- MoO$_3$-II: HSE06+BSE exciton binding energy (lowest direct state) 1.117 eV, lowest bright exciton energy 2.947 eV, strong-absorption edge at α = 10 × 10⁴ cm⁻¹ 3.354 eV, reflectance (589 nm) 18.18 %, index of refraction at 589 nm 2.487; vs lab value: MoO3 (Pnma): refractive index 2.3
- orthorhombic K$_2$Au$_2$TiSe$_4$ (No. 21), in the K$_2$Ag$_2$TiSe$_4$ lattice: B3PW91 calculated energy band gap 1.91 eV
- orthorhombic InAlNSb (No. 26): PET-OMAD-S (machine-learned potential) enthalpy of formation -0.19 eV/atom
- rhombohedral ScCr$_2$AlO$_6$ (No. 146): PBEsol enthalpy of formation -2.67 eV/atom
- Rb2LaSbTe3S (Pm): PET-OMat-S+D3(BJ) (machine-learned potential) frequency of the lowest Γ-point optical mode (negative values denote imaginary frequencies) 35.28 cm-1
- orthorhombic Ti$_5$Ta (No. 38): PBEsol atomic volume 16.9 Å³/atom
- rhombohedral Pb$_2$Cd$_2$SnSe$_5$ (No. 160): PET-MAD-S 1.6 (machine-learned potential) enthalpy of formation -0.61 eV/atom
- monoclinic Zn$_4$S$_2$SeTe (No. 6), -1.6% isotropic strain within the (001) plane: LDA calculated energy band gap 0.63 eV
- Ge2S2TeSe (Pmc21): r²SCAN+D3(BJ) D$_{calc}$ 5.025 g/cm3, mean NN distance 2.490 Å, lattice parameter along the a axis 3.493 Å, cell length b 6.234 Å, cell parameter along the c axis 12.62 Å, avg. NN distance at the Ge site (6 neighbors) 2.545 Å
- Pt5Ni2 (I4/mmm), +1% uniaxial strain along [110]: HSE06 (remark: doubtful: the cells may be in different spin or electronic states, so their differences needn't come from the stated change) density of states within about 0.2 eV of the Fermi energy 0.545 states/eV per atom, degree of spin polarisation around E$_F$ -46.10 %, maximum local spin moment 1.089 μ_B, strain-induced change in total energy -3.077 meV per atom, σ$_{uniaxial}$ (tensile > 0) -0.536 GPa
- MgCdCoAs2O8 (P1), +0.8% biaxial strain in the (001) plane: PBEsol lattice parameter along the a axis 5.317 Å, cell length b 5.320 Å, cell parameter along the c axis 6.757 Å, D$_{calc}$ 4.708 g/cm3, mean NN distance 1.792 Å, minimum first-shell distance around Mg 1.975 Å
- orthorhombic LaCo$_2$SiN (No. 63), in the LaMn$_2$SiN lattice: PBEsol (remark: doubtful: two programs disagree under PBEsol) maximum local spin moment 0.379 μ_B
- orthorhombic TiNbCo$_5$Pt (No. 25): LDA atomic volume 11.6 Å³/atom
- cubic BaTiO$_3$ (No. 221), 12 GPa: PET-OMat-S (machine-learned potential) bulk elastic modulus 211 GPa; vs lab value: BaTiO3 (cubic perovskite, Pm-3m) at ambient pressure: bulk modulus 200 GPa
- rhombohedral Pd$_3$Ni$_3$Ag$_2$AuSn$_6$ (No. 146), (10-10) in-plane biaxial strain of +2%, no out-of-plane cell relaxation: r²SCAN+SOC density of states within about 0.4 eV of the Fermi energy 0.354 states/eV per atom
- AlCoNiCu (Pmmm): r2SCAN magnetic moment 0.25 μ_B/atom